DFT results

- zinc-blende GaAs (F-43m), Pd on Ga's site, charge -1, spin 1, about C3v symmetry, nucleus: As with 3 Ga at 2.41 Å and 1 Pd at 2.46 Å, 2.46 Å from the atom with the most spin: HSE (remark: the ground state is unsure; sensitive to the k-mesh; rough, as it's sensitive to the k-mesh; the isotropic part lacks core polarization; in a test radical the isotropic part was over 25% off the all-electron value) ⁷⁵As hyperfine principal component A1 (ordered by increasing magnitude) -19.7 MHz, ⁷⁵As hyperfine principal component A2 (ordered by magnitude) -19.7 MHz, largest-magnitude principal value of the ⁷⁵As hyperfine tensor -27.4 MHz